DFT results

AuNb$_4$SiC$_2$ (P-6m2), V$_\text{Si}^{0}$, 32-atom cell by r2SCAN-L → electronic DOS in a window of about ±0.4 eV centered on the Fermi energy 0.505 states/eV per atom
Sn$_2$RhLa (R-3m), Pd$_\text{Rh}$, 1 in 8 by r2SCAN meta-GGA → electronic DOS in a window of about ±0.4 eV centered on the Fermi energy 0.479 states/eV per atom
Zn$_2$AuY$_4$Mg (R-3m) by WC → electronic DOS in a window of about ±0.4 eV centered on the Fermi energy 0.859 states/eV per atom
YIr6Ge3Si (P-6m2) by DFT-LDA → electronic DOS in a window of about ±0.4 eV centered on the Fermi energy 0.373 states/eV per atom